Computed values

With r2SCAN meta-GGA, we obtain for Np1 O8 Rb1 V2 [C2/m, No. 12] an electron effective mass of 1.90 mₑ.
With r2SCAN+rVV10, we obtain for Ga2 S1 Te3 Zn1 [P1, No. 1] an electron effective mass of 0.23 mₑ.
With r2SCAN meta-GGA, we obtain for Li1 O12 Sb1 Te3 [P2, No. 3] an electron effective mass of 0.46 mₑ.
Calculations on Ba11 O23 W4 [P1, No. 1] with r2SCAN meta-GGA yield an electron effective mass of 3.80 mₑ.
With r2SCAN+rVV10, we obtain for Cl1 In1 Se1 [P2_1/c, No. 14] an electron effective mass of 0.63 mₑ.
With r2SCAN+U+rVV10, we obtain for H4 Ni3 O5 [P-3m1, No. 164] an electron effective mass of 0.40 mₑ.
Calculations on Na2ZnGeBr6 [R3] with r2SCAN+rVV10 yield an electron effective mass of 0.81 mₑ.
Calculations on Fe1 Ge2 K1 O6 [C2/c, No. 15] with r2SCAN+U yield an electron effective mass of 44.00 mₑ.
With r2SCAN meta-GGA, we obtain for F6 Mg1 Rb1 Sc1 [Imma, No. 74] an electron effective mass of 2.80 mₑ.
Calculations on NaAg4F7 [P1] with r2SCAN meta-GGA yield an electron effective mass of 14.00 mₑ.
Calculations on Cs1 F6 Ga1 Mg1 [Imma, No. 74] with r2SCAN meta-GGA yield an electron effective mass of 0.55 mₑ.
Calculations on C38H28N2O8 [P-1, No. 2] with r2SCAN+rVV10 yield an electron effective mass of 5.80 mₑ.
With r2SCAN+rVV10, we obtain for C9H14F5PSe [P-1] an electron effective mass of 9.40 mₑ.
Calculations on At6 Fr2 Li1 Tm1 [Fm-3m, No. 225] with r2SCAN+rVV10 yield an electron effective mass of 1.30 mₑ.
With r2SCAN meta-GGA, we obtain for As3 H2 Na1 O12 Zn3 [C2/c, No. 15] an electron effective mass of 0.36 mₑ.
With r2SCAN+rVV10, we obtain for CdAl4Sb4S [R3m] an electron effective mass of 0.21 mₑ.
Calculations on As6 Ca1 O24 Ti4 [R-3, No. 148] with r2SCAN meta-GGA yield an electron effective mass of 9.90 mₑ.
Calculations on Bi1 K4 O8 Sc3 [R-3m, No. 166] with r2SCAN meta-GGA yield an electron effective mass of 1.20 mₑ.
With r2SCAN+U, we obtain for F6 Ga1 Li1 Mn1 [P-31c, No. 163] an electron effective mass of 0.58 mₑ.
Calculations on K1 N2 Ta1 [I-42d, No. 122] with r2SCAN meta-GGA yield an electron effective mass of 0.87 mₑ.
With r2SCAN meta-GGA, we obtain for O7 Rb2 Sc4 [P-31m, No. 162] an electron effective mass of 1.50 mₑ.
With r2SCAN meta-GGA, we obtain for KCuF3 [P4/mbm] an electron effective mass of 3.20 mₑ.
Calculations on Cl6 Ge1 Zr1 [C2/m, No. 12] with r2SCAN+rVV10 yield an electron effective mass of 1.70 mₑ.
With r2SCAN meta-GGA, we obtain for Cd2ZrSnO6 [R3] an electron effective mass of 0.33 mₑ.
With r2SCAN+rVV10, we obtain for As1 Br3 O4 Pb3 [R3m, No. 160] an electron effective mass of 1.40 mₑ.
With r2SCAN+rVV10, we obtain for C19H13BrOS [P-1] an electron effective mass of 4.90 mₑ.
With r2SCAN meta-GGA, we obtain for Rb2TbHoO4 [P2/m] an electron effective mass of 0.61 mₑ.
Calculations on Sr2CoN2 [I4/mmm] with r2SCAN meta-GGA yield an electron effective mass of 5.80 mₑ.
Calculations on La1 O12 Tc3 [R3c, No. 161] with r2SCAN meta-GGA yield an electron effective mass of 9.00 mₑ.
Calculations on Ca2 Cr1 F8 [P-1, No. 2] with r2SCAN+U yield an electron effective mass of 31.00 mₑ.
Calculations on SrBi4S7 [Cm] with r2SCAN+rVV10 yield an electron effective mass of 0.34 mₑ.
Calculations on Tl2Hg3Se4 [C2/c] with r2SCAN+rVV10 yield an electron effective mass of 0.23 mₑ.